Calculated properties

We ran HSE on monoclinic MnGd15O24 in C2 and found that its computed band gap is 3.31 eV.
When rhombohedral RhAl4F15 in R-3c is calculated with HSE, the computed band gap is 4.70 eV.